Calculated properties

compound, space group, system, method, remark, result, expt.
Cl2 Cu2 Te1, R3, -, r²SCAN+rVV10, -, net moment 0.0 μB per atom, -
La8 O26 Si5 Sr2 Ti1, P1, -, HSE06, -, calculated least direct gap 6.04 eV; calculated band gap with spin-orbit coupling 6.01 eV, -
Ca3GaO, Pm-3m, (310) surface, r2SCAN, -, surface energy 0.9 J/m², -
Cu1 Pt7, Fm-3m, -, r2SCAN, -, density 19.96 g/cm³; energy above competing phases -10 meV/atom; cohesive energy 5.54 eV/atom; states at Fermi level 1.16 per eV per atom, "density 19.958 g/cm³ (kitagohaite, Ca7Ge type, calculated from X-ray cell)"
TmAcO3, Pnma, -, G0W0@r²SCAN, 4f levels left out, least direct gap by G0W0 from r2SCAN 6.55 eV; excess of the least direct gap over the band gap by G0W0 from r2SCAN 0.04 eV, -
Al6 Mo1 O16 Sr4, I-4m2, -, r2SCAN, -, density 3.38 g/cm³; energy above competing phases 9 meV/atom; cohesive energy 6.15 eV/atom, -
samarium disilicate, Fd-3m, -, r2SCAN, -, density 6.66 g/cm³; energy above competing phases 247 meV/atom, "Sm2Si2O7 (type A (tetragonal), P41): density 5.67 g/cm³ (293 K, pyknometer)"
pyrite-type PtSb2, Pa-3, -, r²SCAN+rVV10, -, surface energy of the lowest termination of (001) 1.01 J/m²; work function of the lowest termination of (001) 4.54 eV, -
Cd1 S3 Zn2, Cc, -, r2SCAN, -, shear modulus 28 GPa; Young's modulus 74 GPa, -
Au4 Cu3 In1, I4/mmm, -, r2SCAN, -, bulk modulus 141 GPa, -
Al2 Ga1 In1 O6, C2/c, -, r2SCAN, -, calculated band gap 2.5 eV, -
chalcopyrite copper gallium telluride, -, -, HSE06, -, calculated least direct gap 1.32 eV; calculated band gap with spin-orbit coupling 1.07 eV, "band gap 1.23 eV (chalcopyrite), band gap 1.24 eV (chalcopyrite, direct)"
Cs8 F48 H8 Hg7 Ru1, P1, -, r2SCAN, the magnetic order is undecided, largest atomic moment 1.60 μB; magnetisation 0.04 T; lead of parallel spins over the best other order 0.0 meV per magnetic atom, -
Bi1 Rh1 S1, P213, -, HSE06, -, calculated band gap 1.0 eV, -
Hg2CdTe3, Cc, -, "the study of doping limits (r²SCAN+rVV10, against HSE06's band edges)", -, n-type doping limit below the conduction-band bottom -0.43 eV; p-type doping limit above the valence-band top -0.32 eV; lower doping limit -0.43 eV, -
Ag2ZnSiO4, Pc, -, r²SCAN+rVV10, -, shear modulus 18 GPa; Young's modulus 52 GPa, -